{"formula": "TiVGe", "sg": "P-62m", "xc": "PET-OMat-S (machine-learned potential)", "shear modulus (VRH average) [GPa]": 65.98, "Young's modulus E in the Hill approximation [GPa]": 172.7, "elastic stiffness c11 [GPa]": 239.5, "elastic stiffness c12 [GPa]": 113.0, "elastic stiffness c13 [GPa]": 117.3, "elastic stiffness c33 [GPa]": 189.5}
{"formula": "Hg2Be2SeTe3", "sg": "P3m1", "case": "+2.4% equibiaxial strain in (10-10)", "xc": "DFT-HSE06", "theoretical direct band gap [eV]": 0.169}
{"formula": "Ba2YAuO6", "sg": "P4/mmm", "case": "P4/mmm order with 67% unlike pairs", "xc": "r²SCAN+D3(BJ)-ATM", "remark": "doubtful", "near-Fermi-level density of states (DOS, window half-width ≈ 0.4 eV) [states/eV per atom]": 0.658}
{"formula": "CS2", "sg": "Cmce", "case": "pressurized to 1 GPa", "xc": "r²SCAN+D3(BJ)", "lowest zone-center optical phonon frequency (negative if imaginary) [1/cm]": 51.58}
{"formula": "MnO", "sg": "R3m", "xc": "DFT-PBEsol", "remark": "not the ground state", "magnetic moment per atom [μB/atom]": 2.49}
{"formula": "Ni7Cu2", "sg": "P-62m", "xc": "DFT-HSE06", "near-Fermi-level density of states (DOS, window half-width ≈ 0.2 eV) [states/eV per atom]": 0.421, "spin polarization near the Fermi level [%]": -39.57, "maximum spin magnetic moment on a single atom [Bohr magnetons]": 1.007}
{"formula": "Zn2SSe", "sg": "R3m", "xc": "PBEsol+D3", "theoretical direct band gap [eV]": 1.579}
{"formula": "Ba2HfOS3", "sg": "Immm", "case": "+0.5% equibiaxial strain in (001)", "xc": "SevenNet-0 (machine-learned potential)", "ΔE vs. the undeformed cell [meV atom⁻¹]": 0.657, "average in-plane stress (tensile positive) [GPa]": 0.851}
{"formula": "RuNi3", "sg": "Pm-3m", "xc": "PBEsol+SOC", "near-Fermi-level density of states (DOS, window half-width ≈ 0.2 eV) [states/eV per atom]": 1.801}
{"formula": "UAsTe", "sg": "P4/nmm", "experiment": "UAsTe (I4/mmm): ordered moment = 1.29 μB (for U, neutron diffraction)", "xc": "HISS", "near-Fermi-level density of states (DOS, window half-width ≈ 0.2 eV) [states/eV per atom]": 0.251, "spin polarization near the Fermi level [%]": 23.36, "maximum spin magnetic moment on a single atom [Bohr magnetons]": 2.013}
{"formula": "InSeO3Cl", "sg": "P2_1/m", "xc": "B1WC", "theoretical direct band gap [eV]": 4.205}
{"formula": "HfFeGe", "sg": "P6_3/mmc", "xc": "MACE-MPA-0 (machine-learned potential)", "elastic stiffness c44 [GPa]": 36.39, "Poisson's ratio (Voigt–Reuss–Hill average)": 0.358, "isotropic aggregate V_P [km/s]": 4.091, "transverse sound velocity v_t of the polycrystalline aggregate [km/s]": 1.922, "Debye temperature from elastic constants [K]": 258.0}
{"formula": "C10H2F4O2S", "sg": "P-1", "case": "at 1 GPa", "xc": "HSE06+D3(BJ)", "lowest zone-center optical phonon frequency (negative if imaginary) [1/cm]": 50.28}
{"formula": "β-brass (CuZn)", "xc": "DFT-PBEsol", "near-Fermi-level density of states (DOS, window half-width ≈ 0.2 eV) [states/eV per atom]": 0.245, "Fermi velocity averaged over the Fermi surface [10⁵ m/s]": 13.53}
{"formula": "C18H10Cl2O2Se2", "sg": "P-1", "case": "pressurized to 4 GPa", "xc": "r²SCAN+D3(BJ)", "longest Cl–neighbour distance in the first coordination sphere [Å]": 1.729, "volume change [%]": -15.08}
{"formula": "Cs2GeClBr5", "sg": "I4mm", "xc": "DFT-HSE06", "remark": "doubtful", "hole conductivity effective mass (directional harmonic mean) [mₑ]": 1.414}